Simulation summary

- interstitial H near the interface of SiO2 on Si0.5Ge0.5(001) strained to Si, 1.8 Å into the amorphous SiO2 from interface 1, bonded to 1 Si at charge +1, bonded to 1 Si at charge -1: HSE06 (remark: one site in one model; one charge is only metastable; this method missed its lab check) vertical trap level above EV of Si0.5Ge0.5, charge state +1 → 0 0.10 eV, Franck-Condon relaxation energy in charge state 0 after the vertical transition from +1 0.34 eV, mass-weighted displacement ΔQ between charge states +1 and 0 4.4 amu^½ Å